Computed values

Calculations on the GaIn2PAs2 (100) surface [I-4m2] (6.3 Å film) with revPBE+D3 yield a valence band maximum below the vacuum level of 4.9 eV.

Calculations on the HfWO4 (010) surface [Cmmm] (7.0 Å film) with PET-OMAD-S (machine-learned potential) yield a γ_surf of 1.0 J m-2.

Calculations on a sheet of Sn2S3Se [Cm] (2 layers) with LDA yield a valence band maximum below the vacuum level of 6.4 eV.

With r²SCAN, we obtain for hexagonal MnNiGe [P6_3/mmc] an electronic DOS in a window of about ±0.4 eV centered on the Fermi energy of 0.540 states/eV per atom, a near-E_F spin polarization of -38.30 % and a maximum site-projected spin moment of 3.592 μB.

Calculations on the ZrSiC2 (11-20) surface [P3m1] (8.3 Å film) with PBEsol yield an electron work function of 4.0 eV.

Calculations on a neutral Sb-on-P antisite in Al3InPAs2Sb [Amm2] (32-atom cell) with r²SCAN yield an average nearest-neighbor outward relaxation at the defect site of 0.190 Å and a maximum atomic displacement in the host lattice of 0.248 Å.

With PBEsol, we obtain for the Y2O3 (001) surface [P-42_1c] (11.7 Å film) a γ_surf of 1.3 J m-2. In the lab, Y2O3 (cubic, Ia-3) shows a mean surface energy of 1.66 J/m² (surface enthalpy).

Calculations on a neutral Al-on-Hf antisite (next to 1 C and 1 N) in Hf6Al2CN [C2/m] (30-atom cell, from the pure elements) with MACE-MPA-0 (machine-learned potential) yield an E_f of 1.5 eV.

Calculations on a neutral Si vacancy (next to 3 Co, 1 Ni and 6 Si) in TiCoNiSi6 [P3m1] (36-atom cell) with PBE yield an average nearest-neighbor outward relaxation at the defect site of -0.010 Å and a maximum atomic displacement in the host lattice of 0.069 Å.

Calculations on Si3Ge [P-4m2] with r²SCAN yield a B_0 of 91 GPa.

With PBE+D3(BJ), we obtain for Cs2Pb2Br3Cl3 [Fmmm] (remark: doubtful: the cell and its end members may not have kept one structure) an E_mix (ref. CsPbBr3 and CsPbCl3, both Pm-3m) of 2.717 meV atom⁻¹.

Calculations on La3LuO6 [Cm] with r2SCAN+D3(BJ) yield a CBM effective mass of 1.63 m0.